DFT results

Task: estimate the WC result for AlGa3N2P2 in P3m1 (remark: doubtful: it includes the strain energy of another functional's geometry).
Answer: mixing energy relative to Al₂NP and Ga₂NP in the P3m1 structure 19.82 meV per atom